Computed values

1. Cl6 Cs2 Cu1 Mo1 (space group Fm-3m, cubic): HSE06 volume 26.5 Å^3/atom
2. B1 Ca1 Pt2 (space group P6_222, hexagonal): r2SCAN net spin moment 0.00 Bohr magnetons per atom
3. Cd1 Na4 O3 (space group Imm2, orthorhombic): r2SCAN ΔEf -1.34 eV/atom
4. Li2 Mg2 N1 P1 (space group R-3m, rhombohedral): r²SCAN+rVV10 ρ 2.09 g/cm^3, cohesive energy per atom 3.29 eV/atom
5. C4 Cu1 N3 (space group P1, triclinic): r²SCAN+D4 ρ 2.30 g/cm^3, energy above the convex hull of competing phases 472 meV atom⁻¹
6. TlC2O2 (space group C2/m): HSE06 calculated E_gap 2.83 eV
7. Al1 Co1 O8 V2 (space group Cm, monoclinic): PBE ρ 4.00 g/cm^3, energy above the convex hull of competing phases 27 meV atom⁻¹, cohesive energy per atom 5.86 eV/atom
8. Cl3 Y1 (space group P6_3/m, hexagonal): r²SCAN+rVV10 highest zone-centre vibrational wavenumber excluding the longitudinal-optical (LO) shift 277 cm⁻¹, Raman shift of the strongest line from 120 to 400 cm⁻¹ 239 cm⁻¹, scattering efficiency S of the strongest band at Raman shifts from 120 to 400 cm⁻¹ 99.4 10⁻⁹ per cm and steradian, Raman efficiency summed over all non-longitudinal modes between 120 and 400 cm⁻¹ 209.4 10⁻⁹ per cm and steradian, integrated intensity of the strongest Raman peak between 120 and 400 cm⁻¹ relative to the whole spectrum 44 %
9. Hf1 O4 Zr1 (space group P2_1/c, monoclinic): an independent-particle absorption spectrum (r²SCAN, shifted to HSE06's gap) double refraction for 589 nm light 0.116, index of refraction at 589 nm 2.08, calculated energy of the absorption threshold above the fundamental gap 0.59 eV
10. sulvanite (Cu3VS4): r2SCAN ρ 3.95 g/cm^3, energy above the convex hull of competing phases -122 meV atom⁻¹, cohesive energy per atom 4.24 eV/atom [experiment: density 4 g/cm³ (sulvanite)]
11. Li1 P1 Sr1 (space group P-6m2, hexagonal): HSE06 volume 22.3 Å^3/atom
12. Al2 C2 Y1 (space group P-3m1, trigonal): PBEsol square-wire resistivity ρ (w = 8 nm, T = 300 K) 17.7 μΩ-cm, phonon-limited resistivity–density product at 300 K 52.5 μΩ cm g/cm³
13. Na1 Nb2 O6 Rb1 (space group Amm2, orthorhombic): G₀W₀@r²SCAN minimum direct G0W0 band gap (r2SCAN starting point) 3.76 eV, smallest vertical gap minus band gap by single-shot GW on r2SCAN orbitals 0.53 eV
14. Sc2Zr2OSe6 (space group C2/m): r²SCAN+rVV10 volume 23.5 Å^3/atom
15. alpha-Sr3(PO4)2: r2SCAN net spin moment 0.00 Bohr magnetons per atom
16. UCo2B2 (space group I4/mmm): derived from r²SCAN and from harmonic phonons (PBEsol) PBEsol harmonic phonon heat capacity per unit volume at 298 K 2.94 MJ/(m³·K)
17. Cs2TiBr6 (space group Fm-3m): r2SCAN ρ 4.15 g/cm^3, energy above the convex hull of competing phases -81 meV atom⁻¹, cohesive energy per atom 3.32 eV/atom
18. Al2 Au1 Li1 Te4 (space group I-4, tetragonal): r2SCAN high-frequency dielectric constant ε∞ (r2SCAN) 7.58
19. Li2Mg2S3 (space group P63/mmc): r2SCAN net spin moment 0.00 Bohr magnetons per atom
20. N2 Na3 O2 Tc1 (space group C2, monoclinic): r²SCAN+rVV10 ΔEf -1.08 eV/atom
21. Nb1 Re1 Si1 (space group P-62m, hexagonal): r2SCAN bandwidth of hyperbolic dispersion 0.00 eV, chroma √(a*² + b*²) 4, lightness index L* 79, CIE a* -4, CIELAB yellow-blue coordinate b* 1, lowest principal plasma energy 2.14 eV
22. Hg1 Pd3 (space group I4/mmm, tetragonal): r2SCAN calculated E_gap 0.00 eV
23. Zr2CSb2 (space group P-3m1): r²SCAN+rVV10 net spin moment 0.00 Bohr magnetons per atom
24. Li1 Mg2 N4 Tc1 (space group Cmc2_1, orthorhombic): r2SCAN ρ 3.50 g/cm^3, energy above the convex hull of competing phases 11 meV atom⁻¹, cohesive energy per atom 4.49 eV/atom
25. Li2 Mg1 O3 Pd1 (space group Pmmn, orthorhombic): r2SCAN ΔEf -1.88 eV/atom
26. BaCu2Ga (space group R-3m): PBEsol electrical resistivity at 300 K 23.6 μΩ-cm
27. NaBaCd4As4 (space group P2/m): r2SCAN volume 26.5 Å^3/atom
28. Bi1 I2 Sb1 Se2 (space group P2_1/m, monoclinic): r²SCAN+rVV10 net spin moment 0.00 Bohr magnetons per atom
29. K1 Rb1 S1 (space group Pnma, orthorhombic): r²SCAN+rVV10 net spin moment 0.00 Bohr magnetons per atom
30. Ir1 O4 Pt1 (space group Cmmm, orthorhombic): PBEsol ρ 11.68 g/cm^3, electronic density of states at the Fermi level N(EF) 0.71 per eV per atom
31. K1 Pt1 Si1 (space group Pnma, orthorhombic): r²SCAN+rVV10 volume 27.6 Å^3/atom
32. F2 K2 S2 Zr1 (space group C2/m, monoclinic): r²SCAN+rVV10 calculated E_gap 2.05 eV